Calculated properties

Compound, Space group, Case, Method, "S (900 K, doping 1e+18 cm⁻³) [uV/K]", "S (900 K, doping 1e+19 cm⁻³) [uV/K]", "S (900 K, doping 1e+20 cm⁻³) [uV/K]", "S (900 K, doping 1e+21 cm⁻³) [uV/K]"
orthorhombic WGe2, Pnma, electron carriers, HSE06 + spin-orbit coupling, 6, 5, -1, -51